Crystal & Space group & Case & Theory & Density of states within about 0.4 eV of the Fermi level [states/eV per atom] \\
\hline
Mo$_{3}$W$_{5}$ & Pmm2 & neutral point defect W$_{\mathrm{Mo}}$ (next to 4 Mo and 4 W), 32-atom cell & r²SCAN+SOC & 0.467 \\
Al$_{5}$CoSc$_{3}$ & Amm2 & point defect Ni$_{\mathrm{Co}}$, 1 in 4 & HSE06 & 0.334 \\
BNi$_{2}$ & I4/mcm & point defect Sc$_{\mathrm{Ni}}$, 1 in 16 & HSE03 & 0.365 \\
CaPd4Al6 & P-6m2 & neutral Al vacancy (11-fold site), 33-atom cell & BEEF-vdW & 0.381 \\